First-principles data

Task: estimate the r2SCAN result for Pt4Zr4SiGe3 (space group Pm).
Answer: ΔE_mix vs. Pnma ZrPtSi and Pnma ZrPtGe -3.315 meV atom⁻¹